r2SCAN+rVV10 predicts that the reaction H2Se(g) → SeH* + H* (dissociative adsorption; SeH goes to the Ga atom and H to the As atom) at two bonded surface atoms (bare Ga and bare As) on clean (110) surface of GaAs (1.35 nm² surface cell) has an interatomic distance of the newly created Se-Ga bond in the reaction product of 2.36 Å and an interatomic distance of the newly created H-As bond in the reaction product of 1.51 Å.